DFT results

HSE predicts that ordered MgScMo₀.₅W₀.₅O₄ (C2/m) (under 15 GPa) (remark: not the ground state) has a longest Mg bond length in the first coordination shell of 1.918 Å and a volumetric strain of -7.509 %. PET-OMAD-S+D3(BJ) (machine-learned potential) predicts that ordered Mg₀.₅Zn₀.₅SiN₂ (I4̄) has an E_form of -1.19 eV/atom. mBJ gives ordered AlAs₀.₅Sb₀.₅ (P3m1) (biaxially strained by -2.4% in the (101̄0) plane) a calculated minimum direct band gap of 0.797 eV. DFT-LDA predicts that MgB2GeO6 (R-3) (remark: doubtful: it includes the strain energy of another functional's geometry) has an E_form of -2.62 eV/atom. HSE predicts that ordered BeSn₀.₅Ge₀.₅As₂ (I4̄) (remark: without LO-TO splitting) has a highest-frequency Γ mode without LO–TO splitting of 554 1/cm. r2SCAN+SOC gives NaAg₂ScCl₆ (R3) an atomic volume of 23.9 A^3/atom. SCAN predicts that LaYSbN2 (I4mm) has a DOS within ~0.2 eV of EF of 0.720 states/eV per atom. SOGGA11 predicts that tetragonal SiS₂ (biaxially strained by -0.8% in the (110) plane) has a strain energy Es of 0.772 meV/atom and an avg. in-plane stress (+ = tension) of -0.394 GPa.